HSE06 gives YSO [Cmce] a theoretical widest DOS gap near the Fermi level E_F of 2.166 eV and a theoretical gap between the highest occupied and lowest unoccupied levels of 2.166 eV. TASK gives a (001) slab of HgCd₂ [#139] (thickness t = 13.0 Å) (remark: doubtful) a density of states within about 0.2 eV of the Fermi energy of 0.382 states/eV per atom. r²SCAN gives a (101̄0) slab of CsCaI₃ [#167] (thickness t = 7.5 Å) a surface energy per unit area of 0.21 J m⁻². r²SCAN gives Cs₄ZnAs₂ [#166] a m_h* (harmonic average over directions) of 1.278 m_e. LDA predicts that MnCo2In [Fm-3m] has a density of states within about 0.4 eV of the Fermi energy of 0.886 states/eV per atom, an electron spin polarization in an energy window around E_F of 37.44 %, a maximum local spin moment of 2.757 μB, a magnetocrystalline anisotropy energy (positive for an easy axis) of 0.000 meV atom⁻¹, a K_u of 0.000 MJ/m³ and an orbital contribution to the magnetic moment of the most magnetic element of 0.024 μB. r²SCAN gives the (100) surface of Ca3Pd2Au7 [C2/m] (13.5 Å film) a theoretical band gap of 0.00 eV. HSE06 gives 2H-BaNiO₃ a theoretical widest DOS gap near the Fermi level E_F of 3.139 eV and a theoretical gap between the highest occupied and lowest unoccupied levels of 3.139 eV. PBEsol gives the Pb_In defect (site 2 of 3) in In₃Al₃P₅As [#1] (1 out of 6) a substitution energy of 1.45 eV. HSE03 predicts that a (101) slab of Pd₅Cu₄ [#139] (thickness t = 13.4 Å) has a work function of 4.88 eV. SOGGA11 gives Au₇AgIn₂Sb₂ [#139] a density of states within about 0.4 eV of the Fermi energy of 0.386 states/eV per atom. PBEsol gives the Si_Al defect in B2 CoAl [#221] (1 out of 16) a substitution energy of -0.13 eV. PBEsol predicts that a (001) slab of SnS [#19] (thickness t = 13.9 Å) has a CBM depth below vacuum of 3.61 eV. In experiments on SnS (Pnma), the electron affinity is 3.65 eV (single crystal, 300 K, XPS and IPES). LDA predicts that a two-dimensional crystal of β-TeI (2 layers thick) has a m_h* (harmonic average over directions) of 4.227 m_e. r2SCAN+SOC gives a (100) slab of Pt₂NiZn [#139] (thickness t = 3.9 Å) a density of states within about 0.2 eV of the Fermi energy of 0.849 states/eV per atom, a maximum local spin moment of 0.917 μB and a max. abs. orbital moment on a single atom of 0.071 μB. PBEsol predicts that a two-dimensional crystal of Mg₂Al₂Se₅ [#164] (2 layers thick) has an ionization potential (IP) of 4.77 eV. r2SCAN+SOC predicts that the Ni_Sn[0] defect (6-fold site) in Ni₃Sn₄ [#166] (28-site supercell) has a density of states within about 0.4 eV of the Fermi energy of 0.492 states/eV per atom. r2SCAN+SOC gives TiNbAu [#129] a density of states within about 0.4 eV of the Fermi energy of 0.860 states/eV per atom. HSE06 predicts that the Au_Si defect in β-Si₃N₄ [#176] (1 out of 18) has an a-axis length of 7.557 angstrom, a lattice parameter c of 2.927 angstrom, a mean dopant–neighbour distance over the 4 closest atoms of 2.030 angstrom and a relative change in mean atomic volume of 1.728 %. HSE06 gives a (001) slab of Zr₂Ag₄Zn₃ [#69] (thickness t = 20.1 Å) a density of states within about 0.2 eV of the Fermi energy of 0.439 states/eV per atom. PBEsol predicts that a neutral Pd vacancy (next to 10 Mg) in SrMg9Pd3 [P-1] (26-atom cell) has a density of states within about 0.4 eV of the Fermi energy of 0.462 states/eV per atom. rev-vdW-DF2 predicts that RuAg₂S₂F₄ [#12] has a theoretical density of 5.614 g/cm^3, an avg. NN distance r_NN of 2.132 angstrom, an a-axis length of 10.04 angstrom, a cell parameter along the b axis of 5.121 angstrom, a lattice parameter c of 6.447 angstrom and a β (conventional cell) of 125.3 °. SOGGA predicts that a neutral As vacancy in La2PdAs [Cmcm] (32-atom cell) has a density of states within about 0.4 eV of the Fermi energy of 0.747 states/eV per atom. r²SCAN predicts that a (101) slab of BaMgAsH [#129] (thickness t = 11.9 Å) has a CBM depth below vacuum of 3.03 eV. HSE06 gives a (010)-oriented film of Ti₂GaGe₃ (≈11-Å-thick layer with the outermost Ti substituted by Hf, indices in the ordered crystal's lattice basis) a density of states within about 0.2 eV of the Fermi energy of 0.440 states/eV per atom.